Calculated properties

1. Ta3Si5C8 (space group P-4): r2SCAN formation enthalpy 0.02 eV per atom